DFT results

compound & space group & theory & result \\
\hline
scheelite-type sodium cerium molybdate & I-4 & HSE06, on the structure from r2SCAN+U & high-frequency dielectric constant ε$_∞$ 3.75 \\
Na$_3$Lu(PO$_4$)$_2$ & C2/m & r2SCAN0 & high-frequency dielectric constant ε$_∞$ 2.46; lowest optical phonon frequency ω$_{opt}$(Γ) 56 cm⁻¹; top of the phonon spectrum at Γ with the LO–TO correction applied 1234 cm⁻¹ \\
La6Ga11NbO28 & C2 & r2SCAN meta-GGA & high-frequency dielectric constant ε$_∞$ 3.92; lowest optical phonon frequency ω$_{opt}$(Γ) 19 cm⁻¹; top of the phonon spectrum at Γ with the LO–TO correction applied 762 cm⁻¹ \\
NaSrSnNbO$_6$ & F-43m & HSEsol & high-frequency dielectric constant ε$_∞$ 3.98; lowest optical phonon frequency ω$_{opt}$(Γ) -138 cm⁻¹; top of the phonon spectrum at Γ with the LO–TO correction applied 926 cm⁻¹ \\
Ca$_2$MoO$_4$ & Pbam & HSE06 hybrid DFT & high-frequency dielectric constant ε$_∞$ 4.17; lowest optical phonon frequency ω$_{opt}$(Γ) 112 cm⁻¹; top of the phonon spectrum at Γ with the LO–TO correction applied 691 cm⁻¹ \\
MgGaF$_5$ & P1 & r2SCAN0 & high-frequency dielectric constant ε$_∞$ 1.94; lowest optical phonon frequency ω$_{opt}$(Γ) 54 cm⁻¹; top of the phonon spectrum at Γ with the LO–TO correction applied 754 cm⁻¹ \\
BaZnGeSe$_4$ & Ama2 & r2SCAN meta-GGA & high-frequency dielectric constant ε$_∞$ 5.50; lowest optical phonon frequency ω$_{opt}$(Γ) 33 cm⁻¹; top of the phonon spectrum at Γ with the LO–TO correction applied 303 cm⁻¹; highest principal value of the static permittivity tensor ε(0) 10.7 \\
BeCdSi$_2$P$_4$ & I-4 & r2SCANh & high-frequency dielectric constant ε$_∞$ 8.86; lowest optical phonon frequency ω$_{opt}$(Γ) 110 cm⁻¹; top of the phonon spectrum at Γ with the LO–TO correction applied 552 cm⁻¹ \\